Calculated properties

MACE-MPA-0 (machine-learned potential) run on K3ClI2 (space group P-3m1, No. 164), (11-20) plane strained biaxially by -2.4% finished: volume = 40 Å³ per atom
EAM (force field) run on hcp Ti finished: lowest optical phonon at the zone centre (negative if imaginary) = 148.0 cm⁻¹